DFT results

1. Ba2IrN2Pt in Pmmm, no. 47: PBEsol + spin-orbit coupling Tc (μ* = 0.10) 0.00 K, Tc (μ* = 0.16) 0.00 K
2. OTi3Zn in Cmcm, no. 63: r²SCAN Tc (μ* = 0.10) 1.3 K, Tc (μ* = 0.16) 0.20 K